First-principles data

[r²SCAN+rVV10//rev-vdW-DF2] surface reaction (CH3)3CNH2_ads → (CH3)3CNH_ads + H_ads on Mo(110) with 10.7 × 10¹⁴ cm⁻² of preadsorbed CO, slab cell with a surface area of 1.12 nm² (remark: the same calculation in rev-vdW-DF2 missed its lab check on clean surfaces' barriers): ETS − EIS, with the adsorbed reactant as initial state = 0.93 eV, transition-state energy referenced to the vapor-phase reactant = 0.53 eV
[optB88-vdW//rev-vdW-DF2] the reaction Al(N(CH3)2)(CH3)* → Al(CH3)* + N(CH3)2* on Al-terminated D023-ZrAl3(110) (remark: the same calculation in rev-vdW-DF2 missed its lab check): ETS − EIS, with the adsorbed reactant as initial state = 0.73 eV
[rev-vdW-DF2] elementary step HCOOH* → HCO* + OH* over Ru(10-15) in the presence of 5.9 preadsorbed C2H5 species per nm², slab cell with a surface area of 1.35 nm² (remark: this method missed its lab check on clean surfaces' barriers; the layer rearranges into a higher form than its reference, and a lower one may exist; the layer has a lower arrangement that the search missed; the barrier may be too high, as the path starts above the reactants' lowest state; the search may have missed a lower arrangement of the layer): ETS − EIS, with the adsorbed reactant as initial state = 0.69 eV
[optB88-vdW//rev-vdW-DF2] reaction Al(EtCp)Cl* → Al(EtCp)* + Cl* on Al-terminated NiAl(100) (remark: the same calculation in rev-vdW-DF2 missed its lab check; an adsorbate's ring lies on the surface, and has nearly left its metal): ETS − EIS, with the adsorbed reactant as initial state = 0.44 eV